When Ho6FeSb2 in P-62m is calculated with r²SCAN+rVV10, the mean Bader atomic volume of holmium is 20.9 Å^3, the mean Bader atomic volume of iron is 31.7 Å^3 and the mean Bader atomic volume of antimony is 38.9 Å^3.

We ran r2SCAN on Y<sub>7</sub>Au<sub>2</sub>Te<sub>2</sub> in #44 and found that its net magnetization is 0.2 Bohr magnetons per atom.